DFT results

alpha-quartz SiO2 (P3_221, trigonal), vacancy-fluorine pair (VSi–FO), q = -2, S = 1/2, approximately C1 symmetry by r²SCAN on HSE06 geometries (remark: HSE06, which gave the structure, may spread the hole too far) -> integrated spin density summed over all F sites 0.00 electrons, integrated spin density summed over all O sites 0.98 electrons, integrated spin density summed over all Si sites 0.02 electrons